DFT results

Within optB88-vdW//rev-vdW-DF2, the surface reaction N2H4* → NH2NH* + H* over Mo(110) in the presence of 2.3 adsorbed acac groups per nm² (1.75 nm² cell, acac: acetylacetonate) (remark: the same calculation in rev-vdW-DF2 missed its lab check on clean surfaces' barriers; the layer has a lower arrangement that the search missed; any barrier to entering the layer is left out) is found to have a transition-state energy relative to the gas-phase reactant of -0.79 eV.
Within RPBE//rev-vdW-DF2, CH3CH2OH* → CH3CH2O* + H* on Ru(0001) precovered with 1.3 dmpd nm⁻² (1.59 nm² cell, dmpd: 2,4-dimethylpentadienyl) (remark: any barrier to entering the layer is left out) is found to have a transition-state energy relative to the gas-phase reactant of 0.86 eV.